Computed values

Compound; System; Functional; Remark; Result
α-gallium(III) oxide; cobalt incorporated on the gallium sublattice; r2SCAN with HSE06 band edges; "such peaks were too low in GaN; this method missed its lab check on levels"; emission peak energy for radiative electron capture in charge state +1 2.43 eV
zircon-type hafnium orthosilicate; cadmium incorporated on the hafnium sublattice; r2SCAN with HSE06 band edges + a polaron self-interaction correction; "a charge may not be stable; such peaks were too low in GaN"; emission peak energy for radiative electron capture in charge state -1 4.64 eV